First-principles data

Formula  Theory  Hole mass (along c) [m_e]  Hole mass (along b) [m_e]  Hole mass (along a) [m_e]
gamma-tellurium dioxide  r2SCAN  2.5  3.6  6.9